Computed values

[hybrid DFT (HSE06)] monoclinic HfO2, substitutional As impurity at the O site, O site surrounded by 4 Hf atoms averaging 2.20 Å away, m_tot(q = +3) = 0 μB, m_tot(q = +2) = 1 μB, q = +2 not in its ground-state configuration (remark: it has rearranged away from the named sites; one charge is never the lowest (negative U); from an extrapolated curve; such barriers missed their lab check, and real ones can be far lower): classical barrier for electron capture at charge state +3 (configuration-coordinate diagram) = 0.06 eV
[DFT (r2SCAN)] alpha-quartz SiO2 [P3221], Y on Si's site, net spin 1 μB at charge 0 and 0 μB at charge -1 (remark: it has rearranged away from the named sites; from an extrapolated curve; such barriers missed their lab check, and real ones can be far lower): hole capture barrier E_b (classical, CCD, initial charge state q = -1) = 0.08 eV
[DFT (r2SCAN)] beta-Si3N4 [P63/m, no. 176], H interstitial, total magnetic moment 0 μB for q = +1 and 1 μB for q = 0, metastable configuration at q = 0 (remark: one charge is never the lowest (negative U); such barriers missed their lab check, and real ones can be far lower): hole capture barrier E_b (classical, CCD, initial charge state q = 0) = 1.00 eV
[DFT (r2SCAN)] alpha-GaN, substitutional Sb impurity at the N site, total magnetic moment 1 μB for q = +3 and 2 μB for q = +2 (remark: the spin is unsure; a lower electronic state was found; one charge would lose its carrier to a band; such barriers missed their lab check, and real ones can be far lower): hole capture barrier E_b (classical, CCD, initial charge state q = +2) = 0.64 eV
[DD-r²SCAN] beta-Ga2O3 [C2/m], interstitial N, net spin 1 μB at charge 0 and 0 μB at charge -1, in a metastable form at charge 0 (remark: the carrier changes its orbital on the way; such barriers missed their lab check, and real ones can be far lower): classical barrier for electron capture at charge state 0 (configuration-coordinate diagram) = 0.02 eV, Marcus barrier height for electron trapping at the defect with charge 0 = 0.05 eV
[DD-r²SCAN] 4H-SiC [P63mc, no. 186], substitutional O impurity at the C site, quasi-cubic (k) C site, total magnetic moment 1 μB for q = +1 and 0 μB for q = 0, metastable configuration for q = +1 (remark: such barriers missed their lab check, and real ones can be far lower): hole capture barrier E_b (classical, CCD, initial charge state q = 0) = 0.26 eV
[DD-r²SCAN] diamond cubic Si [Fd-3m], Pt on Si's site next to interstitial Na, net spin 1 μB at charge 0 and 0 μB at charge -1 (remark: the spin is unsure; from an extrapolated curve; such barriers missed their lab check, and real ones can be far lower): hole capture barrier E_b (classical, CCD, initial charge state q = -1) = 1.06 eV
[DD-r²SCAN] InGaZnO4 [P2/m], Fe on Ga's site, with its cations ordered, net spin 4 μB at charge +1 and 5 μB at charge 0 (remark: such barriers missed their lab check, and real ones can be far lower): classical barrier for electron capture at charge state +1 (configuration-coordinate diagram) = 0.72 eV, Marcus barrier height for electron trapping at the defect with charge +1 = 1.21 eV, hole capture barrier E_b (classical, CCD, initial charge state q = 0) = 0.00 eV, Marcus barrier for valence-band hole capture by the 0 charge state = 0.01 eV